| Compound | Symmetry | Functional | Remark | Result |
|---|---|---|---|---|
| Rb2LuGaBr5Cl | P1 | HSE06 | doubtful: the cell is unstable against strain in DFT | bulk modulus 13 GPa |
| Cl6 Ge1 Rb1 Sc1 | P312, #149 | HSE06 | doubtful: two programs disagree under PBEsol | lattice constant c 7.261 Å |
| Al5 Cu3 | Pmm2, #25 | PET-MAD-S 1.6 (machine-learned potential) | - | volume 13.9 Å³/atom |
| Sc2TiSiC | P4/mmm | r2SCAN | - | computed band gap 0.00 eV |